DFT results

rhombohedral ZnInGaO4 (indium gallium zinc oxide) (R3m), Cr-for-In substitution
functional: DD-RSH-CAM
remark: this charge state isn't settled
distance between Cr and its nearest neighbor O in the +2 charge state: 1.86 Å
Cr off-site displacement, q = +2: 0.11 Å
distance between Cr and its nearest neighbor O in the +1 charge state: 1.91 Å
Cr off-site displacement, q = +1: 0.00 Å
distance between Cr and its nearest neighbor O in the 0 charge state: 2.05 Å
Cr off-site displacement, q = 0: 0.01 Å

unpassivated, adsorbate-free Si(001) surface, 2×1, reaction SiH3CH3(g) → SiH2CH3* + H* (dissociative adsorption; SiH2CH3 goes to the As atom and H to the Si atom) at the two atoms of one dimer (bare Si and bare As), surface supercell of 2.36 nm²
functional: transition-state theory on HSE06-D3(BJ)//r2SCAN+rVV10
remark: r2SCAN+rVV10 missed its lab check on barriers; its electronic state is in doubt
log10(k/s⁻¹) from the adsorbed state at 800 °C: 8.7
log10(k/s⁻¹) from the adsorbed state at 1000 °C: 9.2

amorphous In-Ga-Zn-O (In:Ga:Zn = 1:4:1), O atom (bonded to 1 In and 2 Ga; 3.11 Å from the defect) at an O vacancy (charge +2; the missing O was bonded to 3 Ga; nearest metals Ga at 2.0 Å, Ga at 2.1 Å, Ga at 2.2 Å, Ga at 2.9 Å and Ga at 3.5 Å)
functional: LAK on r2SCAN geometries
remark: such values missed their lab check; a learned potential made the glass; includes a lasting rearrangement of the glass
electric quadrupole coupling constant C_Q of the O-17 nucleus: 4.10 MHz

fcc rhodium, substitutional Al atom
functional: r2SCAN
remark: the same calculation in PBEsol missed its lab check
V_rel: -0.2 Å^3
rate of change of formation energy with (111) in-plane biaxial tensile strain: 5 meV/%
∂E_form/∂ε for [100] uniaxial loading with free lateral relaxation, tensile strain positive: 1 meV/%

gas-phase reaction SiF4 + CH3OH → SiF3OCH3 + HF
functional: transition-state theory with Eckart tunneling on CCSD(T)//ωB97X-D3(BJ)
remark: the same calculation in ωB97M-V missed its lab check on rates
log10 k at 100 °C (high-pressure limit, k in cm³ molecule⁻¹ s⁻¹): -26.1
log10 k at 200 °C (high-pressure limit, k in cm³ molecule⁻¹ s⁻¹): -23.5
log10 k at 300 °C (high-pressure limit, k in cm³ molecule⁻¹ s⁻¹): -21.7
log10 k at 400 °C (high-pressure limit, k in cm³ molecule⁻¹ s⁻¹): -20.5

polar orthorhombic (Pca21) Hf0.5Zr0.5O2 with N on 9.38% of the anion sites and compensating vacancies on 4.69% of the O sites, stress-free, one quasi-random Hf16Zr16O55N6 cell, single domain, axis 1 the long one and 3 along the polarization as counted from fluorite
functional: PBEsol
remark: not checked against measurements; a more distorted form of the stress-free polar phase is lower
elastic constant C11: 359 GPa
elastic constant C22: 399 GPa
elastic constant C33: 380 GPa
elastic constant C23: 139 GPa
elastic constant C13: 121 GPa
elastic constant C12: 149 GPa

gaseous TiOBr⁻, triplet, anion of: bromooxotitanium
functional: ωB97X-D3(BJ)
zero-point energy: 0.084 eV

the aqueous cleavage of the Si-N bond of Si(OH)3-NH2 (a cluster model of silicon nitride) by two HF, 3 further explicit waters, etchant at 1 mol/L, its parts already together, associative path
functional: ωB97M-V/SMD//B3LYP-D4
remark: this method missed its lab check
free energy of the pre-reaction complex with respect to the isolated reactants at 25 °C: -8.5 kJ mol⁻¹
G(TS1) − G(separated reactants) for Si–F bond formation with H transfer at 25 °C: -3.8 kJ mol⁻¹
Gibbs free energy change for forming the intermediate adduct from the separated reactants at 25 °C: -45.0 kJ mol⁻¹
ΔG(isolated reactants → transition state 2) for cleavage of the Si–N bond at 25 °C: -28.8 kJ mol⁻¹
product-complex free energy at 25 °C, referenced to the free reactants: -74.8 kJ mol⁻¹